Formula & Space group & Functional & Bulk modulus K [GPa] & experiment \\
\hline
Sc2TeS2 & Immm, #71 & DFT (r2SCAN) & 55 & - \\
rutile ZnF2 & P42/mnm & DFT (r2SCAN) & 117 & bulk modulus = 105.2 GPa (adiabatic) \\